Calculated properties

With PBEsol, we obtain for rhombohedral AlRh3Sr2 (R-3m) (remark: without LO-TO splitting) a highest zone-center phonon frequency of 292 cm⁻¹. Calculations on trigonal AlAs2In3Sb2 (P3m1) (+2% uniaxial strain along [0001], other dimensions held) with PBEsol (remark: without LO-TO splitting) yield a highest zone-center phonon frequency of 316 cm⁻¹. Calculations on monoclinic Br4C2S2 (P21/c) (on the lattice of C2Cl4S2) with rVV10 (remark: without LO-TO splitting) yield a highest zone-center phonon frequency of 768 cm⁻¹. With PBEsol, we obtain for tetragonal Al4CuInY (P4/mmm) (remark: without LO-TO splitting) a highest zone-center phonon frequency of 345 cm⁻¹.